Compound, Space group, Theory, Calculated bandgap [eV]
La2AsSe, "C2/c, #15", hybrid DFT (HSE06), 0.00